DFT results

Compound; Symmetry; Method; Electron band mass [m_0]
ScAgSe2; #164; GLLB-SC; 0.65